Computed values

Within GGA-PBEsol, sulfur interstitial at the Σ75 asymmetric grain boundary (3 -4 0)/(2 -11 10) in face-centered cubic copper, misorientation angle 52.2° (MLIP stability rank 3/62 (rank 1 most stable), solute coverage 1.04 atoms/nm²) (remark: not checked against measurements) is found to have an energy change on moving the solute from its most stable site in bulk Cu to this site (negative if bound) of -0.98 eV.